DFT results

When the (110) Co1 Fe1 Ni3 surface (I4mm, no. 107) (film thickness 5.2 Å) is calculated with r²SCAN+rVV10, the calculated E_gap is 0.00 eV.
When Al1 Bi1 O3 (Pcca, no. 54) is calculated with r2SCAN, the formation energy is -2.27 eV atom⁻¹.
We ran HSE06 on the Lu_Sc defect in Ca1 Sc1 Zn4 (F-43m, no. 216) (substituted fraction x = 1/4) and found that its energy of substitution is -0.03 eV.
When the neutral V_Ca defect in Ca1 Mg1 O6 Ti2 (R3, no. 146) (40-atom supercell, referenced to the pure elements) is calculated with optB86b-vdW (remark: doubtful: it includes the strain energy of another functional's geometry), the defect formation enthalpy ΔHf is 9.92 eV.
We ran HISS on N2 Pb1 Ti4 Zn1 (P-6m2, no. 187) and found that its density of electronic states g(E) within roughly 0.4 eV on either side of the Fermi level is 0.435 states/eV per atom.
When the (100) Al5 Cu1 Ni2 Ti2 surface (P4/mbm, no. 127) (film thickness 4.3 Å) is calculated with HSE06, the calculated E_gap is 0.00 eV.
When the (001) Ag2 F5 Zn1 surface (Cmcm, no. 63) (film thickness 10.6 Å) is calculated with MS-B86bl (remark: doubtful: it includes the strain energy of another functional's geometry), the specific surface energy is 0.04 J/m^2.
When the P_Ge defect (next to 1 Ge and 3 Si) in Ge1 Si4 Sn1 (P3m1, no. 156) (substituted fraction x = 1/6) is calculated with PET-OMAD-S (machine-learned potential), the energy of substitution is 0.40 eV.
We ran r2SCAN on the Zn_Al defect (site 3 of 4) in Al4 As4 Cd1 S1 (R3m, no. 160) (substituted fraction x = 1/16) (remark: doubtful: the moment doesn't fit the electron count, so bands are partly filled on this k-mesh) and found that its net spin magnetisation per cell is 0.556 μB and its maximum site-projected spin moment is 0.088 μB.
We ran HSE06 on a (110) film of Ca1 In4 Zn1 (≈13-Å-thick layer with the outermost Ca substituted by Mg, indices in the ordered crystal's lattice basis) and found that its calculated E_gap is 0.00 eV.
We ran LDA on Ca5 Ge3 (I4/mcm, no. 140) (remark: doubtful: the average over energy may be far from the value at the Fermi level itself, and can even change the other way) and found that its density of electronic states g(E) within roughly 0.4 eV on either side of the Fermi level is 0.522 states/eV per atom.
We ran PBEsol on the Zn_Ag defect (next to 9 Ag and 3 Co) in Ag1 Co1 (P-6m2, no. 187) (substituted fraction x = 1/27) and found that its density of electronic states g(E) within roughly 0.4 eV on either side of the Fermi level is 0.787 states/eV per atom, its spin polarisation near the Fermi level is -55.63 %, its net spin magnetisation per cell is 45.7 μB and its maximum site-projected spin moment is 1.780 μB.
When the Zn_Cu defect (next to 4 Al and 10 Cu) in Al3 Cu7 Ru2 (P3m1, no. 156) (x_Zn = 14.3%) is calculated with r2SCAN, the density of electronic states g(E) within roughly 0.4 eV on either side of the Fermi level is 0.503 states/eV per atom.
When the Ti_Lu defect in scheelite-type lutetium orthovanadate (I41/a, no. 88) (substituted fraction x = 1/4) is calculated with PBEsol, the net spin magnetisation per cell is 0.990 μB and the maximum site-projected spin moment is 0.253 μB.
We ran r2SCAN on the (110) Au4 Nb1 surface (I4/m, no. 87) (film thickness 9.0 Å) and found that its calculated E_gap is 0.00 eV.
When the (110) surface of Ca2CdSb2 (Pnma) (7.7 Å film) is calculated with r²SCAN+rVV10, the ionization energy is 4.09 eV.
When the Y_V defect in L12 VPt3 (substituted fraction x = 1/8) is calculated with PBEsol, the energy of substitution is -1.73 eV.
We ran PBEsol on the neutral V_N defect in Ca1 In1 N1 (P4/nmm, no. 129) (24-site supercell) and found that its density of electronic states g(E) within roughly 0.4 eV on either side of the Fermi level is 0.135 states/eV per atom.
When the Si_Ga defect (site 4 of 4) in As1 Ga6 Sb5 (R3, no. 146) (substituted fraction x = 1/12) is calculated with r²SCAN+rVV10, the energy of substitution is 1.47 eV.
When NbRu2RhAl2 (P4mm) is calculated with PBEsol, the cell volume per atom is 14.0 Å³/atom.
When ordered SrMo0.5W1.5S6 (C2, no. 5) is calculated with HSE06, the calculated E_gap is 1.23 eV.
We ran PET-OMat-S (machine-learned potential) on Fe4 Ni5 Pd4 (I4/m, no. 87) (remark: without LO-TO splitting) and found that its maximum zone-center phonon frequency (no LO-TO splitting) is 256 cm⁻¹.
We ran HSE06 on Ta1 Ti1 W2 (P4mm, no. 99) and found that its density of electronic states g(E) within roughly 0.4 eV on either side of the Fermi level is 0.884 states/eV per atom.
We ran r2SCAN on the Bi_Sb defect (7-fold site) in Rb1 Sb1 (P212121, no. 19) (substituted fraction x = 1/16) and found that its calculated maximum bandgap in the neighbourhood of the Fermi energy is 0.814 eV and its calculated HOMO-LUMO gap is 0.814 eV. Experiment gives undoped Rb1 Sb1 (P212121) a band gap of 0.88 eV.